First-principles data

r2SCAN run on melt-quenched amorphous InGaZnO₄ (quench rate 3 K/ps), In atom (bonded to 5 O; 3.04 Å from the defect) at interstitial H (charge +1; as a hydroxyl; nearest metals Ga at 2.3 Å, Ga at 2.6 Å, In at 2.8 Å, Zn at 2.9 Å and In at 3.0 Å) (remark: such values missed their lab check, which had only other elements; a learned potential made the glass; includes a lasting rearrangement of the glass) finished: quadrupole coupling C_Q of ¹¹⁵In = 143 MHz, field-gradient asymmetry η = 0.63
r2SCAN run on amorphous In-Zn-O with In:Zn = 2:1, In atom (bonded to 6 O; 3.96 Å from the defect) at an O vacancy (charge +2; the missing O was bonded to 4 In; nearest metals In at 2.4 Å, In at 2.5 Å, In at 2.5 Å, In at 2.7 Å and Zn at 3.5 Å) (remark: such values missed their lab check, which had only other elements; a learned potential made the glass) finished: quadrupole coupling C_Q of ¹¹⁵In = 94 MHz, field-gradient asymmetry η = 0.59
r2SCAN run on amorphous In-Zn-O with In:Zn = 5:1, In atom (bonded to 6 O; 3.73 Å from the defect) at an O vacancy holding two H (charge 0; as two H on metals; the missing O was bonded to 3 In; nearest metals In at 1.8 Å, In at 2.2 Å, In at 2.3 Å, In at 3.1 Å and In at 3.3 Å) (remark: such values missed their lab check, which had only other elements; a learned potential made the glass; includes a lasting rearrangement of the glass) finished: quadrupole coupling C_Q of ¹¹⁵In = -107 MHz, field-gradient asymmetry η = 0.77
HSE06 on r²SCAN geometries run on amorphous indium gallium zinc oxide with an atomic ratio of In:Ga:Zn = 1:4:1, In atom (bonded to 4 O at 2.00 to 2.09 Å), defect-free, quenched sample 6 (remark: such values missed their lab check, which had only other elements; a learned potential made the glass) finished: quadrupole coupling C_Q of ¹¹⁵In = 198 MHz
HSE06 on r²SCAN geometries run on amorphous In-Ga-O with In:Ga = 2:1, In atom (bonded to 6 O at 2.13 to 2.34 Å), defect-free, quenched sample 5 (remark: such values missed their lab check, which had only other elements; a learned potential made the glass) finished: quadrupole coupling C_Q of ¹¹⁵In = 151 MHz
r2SCAN run on amorphous indium gallium zinc oxide with an atomic ratio of In:Ga:Zn = 10:1:1, In atom (bonded to 5 O at 2.06 to 2.19 Å), defect-free, quenched sample 6 (remark: such values missed their lab check, which had only other elements; a learned potential made the glass; the sign means little, as η is near 1) finished: quadrupole coupling C_Q of ¹¹⁵In = 130 MHz, field-gradient asymmetry η = 0.97
r2SCAN run on amorphous indium gallium zinc oxide with an atomic ratio of In:Ga:Zn = 3:2:1, In atom (bonded to 6 O at 2.14 to 2.34 Å), defect-free, quenched sample 6 (remark: such values missed their lab check, which had only other elements; a learned potential made the glass) finished: quadrupole coupling C_Q of ¹¹⁵In = 143 MHz, field-gradient asymmetry η = 0.73
HSE06 on r²SCAN geometries run on amorphous indium gallium zinc oxide with an atomic ratio of In:Ga:Zn = 1:1:2, In atom (bonded to 6 O; 3.90 Å from the defect) at an O vacancy (charge +2; the missing O was bonded to 2 In and 2 Zn; nearest metals Zn at 2.3 Å, In at 2.3 Å, In at 2.3 Å, Zn at 2.8 Å and Zn at 3.2 Å) (remark: such values missed their lab check, which had only other elements; a learned potential made the glass) finished: quadrupole coupling C_Q of ¹¹⁵In = -189 MHz